harmonic transition-state theory on optB88-vdW//rev-vdW-DF2 run on Si(CH3)3(a) → Si(CH3)2(a) + CH3(a) on the ruthenium (0001) surface (remark: the same calculation in rev-vdW-DF2 missed its lab check on barriers) finished: log10 of the forward rate constant in s⁻¹ at 200 °C = 10.6, log10 of the forward rate constant in s⁻¹ at 300 °C = 11.0, log10 of the forward rate constant in s⁻¹ at 400 °C = 11.2, common logarithm of the rate constant of the back reaction in s⁻¹ per site, at 300 °C and unit coverages = 6.6
harmonic transition-state theory on r2SCAN+rVV10//rev-vdW-DF2 run on elementary step HCOO* → CO2* + H* on F-covered Ir(111) with 13.6 preadsorbed F atoms per nm², A = 1.03 nm² (remark: the same calculation in rev-vdW-DF2 missed its lab check on clean surfaces' barriers; the barrier may be too high, as the path starts above the reactants' lowest state; the saddle is mainly another motion than the bond's breaking) finished: log10 of the forward rate constant in s⁻¹ at 200 °C = -9.9, log10 of the forward rate constant in s⁻¹ at 300 °C = -5.6, log10 of the forward rate constant in s⁻¹ at 400 °C = -2.6, common logarithm of the rate constant of the back reaction in s⁻¹ per site, at 300 °C and unit coverages = -5.1
harmonic transition-state theory on rev-vdW-DF2 run on elementary step H2* + F* → HF* + H* on Al3Ti(110) with Al termination (remark: this method missed its lab check on barriers; the saddle has no imaginary mode on a rigid slab; DFT didn't follow the whole path) finished: 200 °C forward rate constant per site at unit coverages, log10(k/s⁻¹) = -3.8, 300 °C forward rate constant per site at unit coverages, log10(k/s⁻¹) = -1.6, 400 °C forward rate constant per site at unit coverages, log10(k/s⁻¹) = 0.0, common logarithm of the rate constant of the back reaction in s⁻¹ per site, at 300 °C and unit coverages = 10.4
harmonic transition-state theory on RPBE//rev-vdW-DF2 run on dissociation of adsorbed SiC into adsorbed C and Si atoms on the Al/Ir-terminated IrAl(110) surface finished: log10 of the forward rate constant in s⁻¹ at 200 °C = 6.5, log10 of the forward rate constant in s⁻¹ at 300 °C = 7.6, log10 of the forward rate constant in s⁻¹ at 400 °C = 8.4, common logarithm of the rate constant of the back reaction in s⁻¹ per site, at 300 °C and unit coverages = 6.4
harmonic transition-state theory on r2SCAN+rVV10//rev-vdW-DF2 run on the reaction PFO* → PF* + O* on Rh(211) (remark: the same calculation in rev-vdW-DF2 missed its lab check on barriers; the barrier may be too low, as DFT didn't follow the whole path; the slab's lower magnetic state isn't used) finished: log10 of the forward rate constant in s⁻¹ at 200 °C = 3.6, log10 of the forward rate constant in s⁻¹ at 300 °C = 5.1, log10 of the forward rate constant in s⁻¹ at 400 °C = 6.2, common logarithm of the rate constant of the back reaction in s⁻¹ per site, at 300 °C and unit coverages = 1.2
harmonic transition-state theory on optB88-vdW//rev-vdW-DF2 run on the reaction Mo(PF2)2(PF3)2* → Mo(PF2)(PF3)2* + PF2* on Mo(110) (remark: the same calculation in rev-vdW-DF2 missed its lab check on barriers; an earlier saddle may be higher) finished: log10 of the forward rate constant in s⁻¹ at 200 °C = 6.9, log10 of the forward rate constant in s⁻¹ at 300 °C = 7.9, log10 of the forward rate constant in s⁻¹ at 400 °C = 8.6, common logarithm of the rate constant of the back reaction in s⁻¹ per site, at 300 °C and unit coverages = 8.9
harmonic transition-state theory on optB88-vdW//rev-vdW-DF2 run on the reaction SiBr3I* → SiBr2I* + Br* on Si-terminated C49-TiSi2(021) (axes a < c < b) (remark: the same calculation in rev-vdW-DF2 missed its lab check on barriers) finished: log10 of the forward rate constant in s⁻¹ at 200 °C = 10.2, log10 of the forward rate constant in s⁻¹ at 300 °C = 10.6, log10 of the forward rate constant in s⁻¹ at 400 °C = 10.9, log10 of the reactive uptake coefficient per gas-surface collision at T = 300 °C = -0.6
harmonic transition-state theory on optB88-vdW//rev-vdW-DF2 run on splitting of chemisorbed WO2F into adsorbed WO2 and a fluorine adatom on Si-terminated WSi2(112) with the tetragonal structure (remark: the same calculation in rev-vdW-DF2 missed its lab check on barriers) finished: log10 of the forward rate constant in s⁻¹ at 200 °C = 8.1, log10 of the forward rate constant in s⁻¹ at 300 °C = 8.8, log10 of the forward rate constant in s⁻¹ at 400 °C = 9.3